{"formula": "TaIrNa₂O₆", "sg": "P2₁/c", "xc": "r2SCAN", "V/N [Å³/atom]": 11.3}